Calculated properties

formula & space group & functional & formation energy from the elements [eV/atom] \\
\hline
La$_8$Au$_2$Zn & C2/m, #12 & DFT (r2SCAN) & -0.40 \\
LiRaAs & P6$_3$/mmc, #194 & r²SCAN+rVV10 & -1.08 \\